Calculated properties

According to ωB97M-V//r2SCAN+rVV10, CoCp(CO)2 adsorbed on hydroxylated wurtzite ZnO(0001), with 5.6 bridging OH per nm² (non-dissociative adsorption, θ = 0.92 nm⁻²) (remark: not checked against measurements; the slab has an unscreened polarization field; a bond of the surface opens) has an adsorption energy (negative if bound) of -1.56 eV.
At the RPBE-D3//r2SCAN+rVV10 level, acetic acid adsorbed on bare rutile GeO2(110) (non-dissociative adsorption, θ = 0.93 nm⁻²) (remark: depends on the slab's thickness; at best metastable, as a reacted form is lower in r2SCAN+rVV10) shows an adsorption energy (negative if bound) of -1.09 eV.